According to rev-vdW-DF2, the band of the umbrella of CH3 bonded to C (mixed with the wag of CH2 bonded to C and N; 3 modes per cell) at the reacting site after the step O-SiMe3* + SiH2(NEt2)2 → O-SiH2(NEt2)* + SiMe3(NEt2) (earlier: SiMe3(NMe2) binds at O-H and loses NMe2 as HNMe2) on (101)-oriented alpha-cristobalite SiO2 with 4.9 Q3 Si-OH surface sites per nm² (computational cell 1.6 nm² in area) (remark: such values missed their lab check in r2SCAN+rVV10; the product may have lower forms) has an intensity-weighted band centre (harmonic) of 1365 cm^-1. At the r²SCAN+rVV10 level, the band of the symmetric Ge-Cl stretch of Cl bonded to Ge (mixed with the Ge-Si stretch of Si bonded to Ge and three Si; motion of the slab's own bonds; one mode per cell) at the reacting site after the step GeCl4(g) → GeCl3* + Cl* (at two bonded surface atoms (bare Si and bare Si)) on otherwise H-terminated Si(110) (computational cell 1.3 nm² in area) (remark: the product may have lower forms; less sure, as it couples to atoms that were held) shows a harmonic normal-mode frequency of 413 cm^-1 and an ω_harm (D in place of H) of 411 cm^-1. At the r²SCAN+rVV10 level, a loss peak (mostly the N-H stretch of weakly hydrogen-bonded NH bonded to two Si) in the infrared difference spectrum (after less before, reacting groups only, field normal to the surface, 20 cm-1 line width) of the step Ru(dmbd)(CO)3 → Ru(dmbd)(CO)2* + CO (dmbd = 2,3-dimethylbutadiene) on β-Si3N4(0001) with 6.0 NH2 and 6.0 NH per nm² (1.5 nm² cell) (remark: such values missed their lab check in r2SCAN+rVV10; the product may have lower forms) shows a harmonic normal-mode frequency of 3395 cm^-1. According to rev-vdW-DF2, the band of the bend of OH bonded to two Hf (the 5th highest in wavenumber of 6 such; one mode per cell) on amorphous HfO2 with 6.7 OH/nm² (computational cell 1.2 nm² in area) (remark: such values missed their lab check in r2SCAN+rVV10; one small patch, and a learned potential made the glass) has a harmonic normal-mode frequency of 646 cm^-1.